Computed values

When tetragonal Hg1 Mg1 Se4 Zn2 in I4̄2m is calculated with DD-RSH-CAM with spin-orbit coupling, the calculated DD-RSH-CAM minimum direct gap minus fundamental gap is 0.00 eV.